Within SevenNet-0 (machine-learned potential), PbZn$_{2}$O$_{3}$ (#71) is found to have a lowest optical phonon at the zone centre (negative if imaginary) of -138.1 cm⁻¹.

Au$_{2}$Ag$_{3}$ (#71) was studied in EAM (force field), where its lowest optical phonon at the zone centre (negative if imaginary) equals 47.65 cm⁻¹.

PdGaBr$_{6}$ (#2) was studied in PET-MAD-S 1.6 (machine-learned potential) (remark: doubtful), where its lowest optical phonon at the zone centre (negative if imaginary) equals 45.06 cm⁻¹.

Within GFN1-xTB (tight binding), Al$_{4}$BP$_{5}$ (#119) is found to have a lowest optical phonon at the zone centre (negative if imaginary) of 87.30 cm⁻¹.

Within PET-OMat-S (machine-learned potential), Y$_{2}$Ni$_{2}$Ga$_{3}$ (#12) is found to have a lowest optical phonon at the zone centre (negative if imaginary) of 91.69 cm⁻¹.

AgCuZnSiTe$_{4}$ (#82) was studied in r2SCAN meta-GGA, where its lowest optical phonon at the zone centre (negative if imaginary) equals 43.04 cm⁻¹.

Within PET-OMat-S (machine-learned potential), La$_{6}$P$_{2}$SbAs$_{3}$ (#8) is found to have a lowest optical phonon at the zone centre (negative if imaginary) of 72.28 cm⁻¹.

TaW$_{2}$Ru (#225) was studied in DFT (PBEsol), where its lowest optical phonon at the zone centre (negative if imaginary) equals 130.3 cm⁻¹.

Within MACE-MPA-0 (machine-learned potential), MgIrRuMnC (#47) (remark: not the ground state) is found to have a lowest optical phonon at the zone centre (negative if imaginary) of 74.25 cm⁻¹.

MnCu$_{4}$Al$_{5}$ (#123) was studied in SevenNet-0 (machine-learned potential), where its lowest optical phonon at the zone centre (negative if imaginary) equals 61.39 cm⁻¹.

B$_{2}$PAs (#156) (+2.4% (0001) biaxial strain, out-of-plane dimension fixed) was studied in DFT (PBEsol), where its lowest optical phonon at the zone centre (negative if imaginary) equals 168.3 cm⁻¹, its mean electronic relative permittivity equals 9.569 and its long-wavelength refractive index (mean over directions) equals 3.094.

Within MACE-MPA-0 (machine-learned potential), Sc5AsSe4 (Immm) is found to have a lowest optical phonon at the zone centre (negative if imaginary) of 53.26 cm⁻¹.

Ba$_{2}$Ag$_{3}$Se$_{2}$Te$_{2}$ (#139) was studied in PET-MAD-S 1.6 (machine-learned potential), where its lowest optical phonon at the zone centre (negative if imaginary) equals -63.35 cm⁻¹.

Within MACE-MPA-0 (machine-learned potential), FeCo$_{5}$Li$_{2}$ (#139) is found to have a lowest optical phonon at the zone centre (negative if imaginary) of 105.8 cm⁻¹.

Within DFT (PBEsol), IrMoO$_{5}$ (#51) is found to have a lowest optical phonon at the zone centre (negative if imaginary) of 98.62 cm⁻¹.

Within SevenNet-0 (machine-learned potential), FePtNi4 (Cmmm) is found to have a lowest optical phonon at the zone centre (negative if imaginary) of 108.8 cm⁻¹.